Computed values

B2GP-PLYP-D3(BJ)//ωB97X-D3(BJ) predicts that the gas-phase dissociative ionization e⁻ + SbMe2(OSiMe3) → SbMe2⁺ + OSiMe3 + 2 e⁻ (remark: not checked against measurements) has a minimum energy thermochemically required for the reaction at 0 K of 11.29 eV.
B2GP-PLYP-D3(BJ)//ωB97X-D3(BJ) predicts that the gas-phase ion-pair formation e⁻ + MnCp(CO)(NCMe) → MnCp(NCMe)⁻ + CO⁺ + e⁻ (NCMe: acetonitrile) (remark: not checked against measurements; a ground state's spin is unsure; spin-contaminated; an electronic state is unsure) has a minimum energy thermochemically required for the reaction at 0 K of 14.55 eV.
ωB97M-V//ωB97X-D3(BJ) predicts that the gas-phase dissociative ionization e⁻ + Se(OH)(OtBu) → Se(OtBu)⁺ + OH + 2 e⁻ (remark: not checked against measurements) has a minimum energy thermochemically required for the reaction at 0 K of 11.05 eV.
r²SCAN-D4//ωB97X-D3(BJ) predicts that the gas-phase dissociative ionization e⁻ + Hf(NMe2)2 → Hf(NMe2) + NMe2⁺ (rearranged) + 2 e⁻ (remark: not checked against measurements) has a minimum energy thermochemically required for the reaction at 0 K of 9.68 eV.
ωB97M-V//ωB97X-D3(BJ) predicts that the gas-phase dissociative ionization e⁻ + FeCpEt(CO)2 → FeEt(CO)2⁺ + Cp + 2 e⁻ (remark: not checked against measurements) has a minimum energy thermochemically required for the reaction at 0 K of 10.05 eV.
B2GP-PLYP-D3(BJ)//ωB97X-D3(BJ) predicts that the gas-phase dissociative electron attachment e⁻ + Cu(acac)(PMe3) → Cu(acac)⁻ + PMe3 (acac: acetylacetonato) (remark: not checked against measurements) has a minimum energy thermochemically required for the reaction at 0 K of 1.68 eV.
B2GP-PLYP-D3(BJ)//ωB97X-D3(BJ) gives the gas-phase dissociative ionization e⁻ + NiMe2(tmeda) → NiMe(tmeda) + CH3⁺ + 2 e⁻ (tmeda: tetramethylethylenediamine) (remark: not checked against measurements) a minimum energy thermochemically required for the reaction at 0 K of 11.52 eV.
PBE0-D3(BJ)//ωB97X-D3(BJ) predicts that the gas-phase ion-pair formation e⁻ + TeH(NMe2) → TeH⁻ + NMe2⁺ (rearranged) + e⁻ (remark: not checked against measurements) has a minimum energy thermochemically required for the reaction at 0 K of 5.49 eV.
PBE0-D3(BJ)//ωB97X-D3(BJ) predicts that the gas-phase dissociative ionization e⁻ + PH2(NiPr2) → PH(NiPr2)⁺ + H + 2 e⁻ (remark: not checked against measurements) has a minimum energy thermochemically required for the reaction at 0 K of 9.39 eV.
r²SCAN-D4//ωB97X-D3(BJ) gives the gas-phase dissociative electron attachment e⁻ + BMe3(thf) → BMe2(thf)⁻ (as loosely held pieces) + CH3 (thf: tetrahydrofuran) (remark: not checked against measurements) a minimum energy thermochemically required for the reaction at 0 K of 4.19 eV.
B2GP-PLYP-D3(BJ)//ωB97X-D3(BJ) gives the gas-phase dissociative electron attachment e⁻ + LaCp2(SiH3) → LaCp2 + SiH3⁻ (remark: not checked against measurements) a minimum energy thermochemically required for the reaction at 0 K of 1.39 eV.
CCSD(T)//ωB97X-D3(BJ) gives the gas-phase dissociative electron attachment e⁻ + AsMe2Ph → AsMe2 + Ph⁻ (remark: not checked against measurements) a minimum energy thermochemically required for the reaction at 0 K of 2.15 eV.
CCSD(T)//ωB97X-D3(BJ) predicts that the gas-phase ion-pair formation e⁻ + SnH3(NMe2) → SnH3⁻ + NMe2⁺ (rearranged) + e⁻ (remark: not checked against measurements) has a minimum energy thermochemically required for the reaction at 0 K of 6.47 eV.
r²SCAN-D4//ωB97X-D3(BJ) gives the gas-phase dissociative ionization e⁻ + Hf(NMe2)3(OSiH3) → Hf(NMe2)2(OSiH3) + NMe2⁺ (rearranged) + 2 e⁻ (remark: not checked against measurements) a minimum energy thermochemically required for the reaction at 0 K of 9.84 eV.
PBE0-D3(BJ)//ωB97X-D3(BJ) predicts that the gas-phase dissociative electron attachment e⁻ + ScPhCl2 → ScCl2⁻ + Ph (remark: not checked against measurements) has a minimum energy thermochemically required for the reaction at 0 K of 1.95 eV.
CCSD(T)//ωB97X-D3(BJ) gives the gas-phase dissociative electron attachment e⁻ + C2F5CH2OH → C2F5 + CH2OH⁻ (parent molecule: 2,2,3,3,3-pentafluoro-1-propanol) (remark: not checked against measurements) a minimum energy thermochemically required for the reaction at 0 K of 4.18 eV.
B2GP-PLYP-D3(BJ)//ωB97X-D3(BJ) gives the MoCl$_{5}$⁺ + hmds + 2 e⁻ channel of gas-phase electron-impact ionization of MoCl$_{5}$(hmds) (hmds: bis(trimethylsilyl)amido) (remark: not checked against measurements) a minimum energy thermochemically required for the reaction at 0 K of 11.04 eV.
PBE0-D3(BJ)//ωB97X-D3(BJ) predicts that the gas-phase ion-pair formation e⁻ + V(OH)(OEt)3 → V(OH)(OEt)2⁺ + OEt⁻ + e⁻ (remark: not checked against measurements) has a minimum energy thermochemically required for the reaction at 0 K of 8.59 eV.
PBE0-D3(BJ)//ωB97X-D3(BJ) predicts that the gas-phase ion-pair formation e⁻ + Mg(EtCp)(OH) → Mg(OH)⁺ + EtCp⁻ + e⁻ (remark: not checked against measurements) has a minimum energy thermochemically required for the reaction at 0 K of 9.24 eV.
PBE0-D3(BJ)//ωB97X-D3(BJ) predicts that the gas-phase dissociative ionization e⁻ + SbMe2(NiPr2) → SbMe2⁺ + NiPr2 + 2 e⁻ (remark: not checked against measurements) has a minimum energy thermochemically required for the reaction at 0 K of 9.60 eV.
B2GP-PLYP-D3(BJ)//ωB97X-D3(BJ) gives the gas-phase ion-pair formation e⁻ + Co(CO)2(NO)(NMe3) → Co(CO)2(NMe3)⁺ + NO⁻ + e⁻ (remark: not checked against measurements) a minimum energy thermochemically required for the reaction at 0 K of 7.31 eV.
ωB97M-V//ωB97X-D3(BJ) gives the gas-phase dissociative electron attachment e⁻ + BMe2(acac) → BMe2⁻ + acac (acac: acetylacetonato) (remark: not checked against measurements) a minimum energy thermochemically required for the reaction at 0 K of 5.61 eV.
B2GP-PLYP-D3(BJ)//ωB97X-D3(BJ) predicts that gas-phase electron-impact dissociative ionization of Fe(CO)$_{3}$·py to neutral Fe(CO)$_{3}$ + pyridine⁺, with 2 electrons outgoing (py: pyridine) (remark: not checked against measurements; spin-contaminated) has a minimum energy thermochemically required for the reaction at 0 K of 10.15 eV.
B2GP-PLYP-D3(BJ)//ωB97X-D3(BJ) gives the gas-phase dissociative electron attachment e⁻ + MoO2(NH2)(iPr-amd) → MoO2(iPr-amd) + NH2⁻ (iPr-amd: N,N'-diisopropylacetamidinato) (remark: not checked against measurements) a minimum energy thermochemically required for the reaction at 0 K of 2.29 eV.